Simulation summary

ωB97M-V/SMD//B3LYP-D4 gives the wet-etch step in which aqueous HF<sub>2</sub>⁻ and NH<sub>4</sub>⁺ together break the Ge-Si bond of the SiGe model GeH<sub>2</sub>(SiH<sub>3</sub>)-SiH<sub>3</sub> (microsolvated by 3 additional H2O, c(preassociated etchant) = 1 mol/L, direct path without an adduct) (remark: this method missed its lab check; ωB97M-V's barriers for Ge and SiGe are far above those from measured etch rates) a free energy of activation ΔG<sub>act</sub> (25 °C, max. rise from reactants or any prior minimum) of 165.0 kJ mol⁻¹ and a log10 of the pseudo-first-order Eyring rate constant per bond in s⁻¹ at 25 °C and 1 mol/L preassociated etchant of -16.1.